[a learned potential, harmonic, on a structure that the potential relaxed and DFT didn't] LiBaO₃ [C2/m, No. 12]: lowest zone-center optical phonon frequency (MLIP, imaginary shown as negative) = -76 cm⁻¹, highest Γ-point phonon frequency without LO-TO splitting (machine-learning potential) = 886 cm⁻¹, lowest cell-doubling zone-boundary phonon frequency (MLIP, imaginary modes shown as negative) = -75 cm⁻¹, wavenumber of the largest imaginary mode from a machine-learned force field (written as negative, 0 if absent) = -76 cm⁻¹, highest phonon wavenumber calculated with a machine-learning force field = 889 cm⁻¹
[r2SCAN+rVV10] Nb2WO8 [Pmmn]: density ρ = 5.41 g/cc, ΔE vs. competing phases = 27 meV atom⁻¹, atomization energy per atom = 6.75 eV atom⁻¹
[r2SCAN meta-GGA] TlSbTeO₆ [P-31c, No. 163]: compression modulus = 61 GPa
[r2SCAN+rVV10] HgZnSeS [R3m, No. 160]: calculated band gap Eg = 0.6 eV
[r2SCAN+U+rVV10] LuCuO₃ [Pnma, No. 62]: G-modulus = 73 GPa, Young's modulus (Y) = 190 GPa
[r2SCAN+U] RbFeO3 [Pnma]: compression modulus = 26 GPa
[HSE06 hybrid DFT] CaZn₄O₅ [Cmc2₁, No. 36]: E_f = -1.8 eV atom⁻¹
[HSE06 hybrid DFT] KNaTaNbO₆ [P4₂mc, No. 105]: calculated lowest direct bandgap = 3.29 eV, calculated band gap in the presence of spin-orbit coupling = 3.28 eV
[r2SCAN meta-GGA] Zr5Ge3O16 [I-4], (101) surface (remark: perhaps lowered by a distortion): specific surface energy = 1.5 J/m^2
[r2SCAN meta-GGA] Ti₂NbSi₆ [P6₂22, No. 180]: net spin moment = 0.0 μ_B/atom
[HSE06 hybrid DFT] MgAl₂O₄ [Cmm2, No. 35]: calculated band gap Eg = 6.8 eV
[r2SCAN meta-GGA] (110)-oriented Ta₂O₅ surface [I4/mmm, No. 139]: ionization energy = 5.6 eV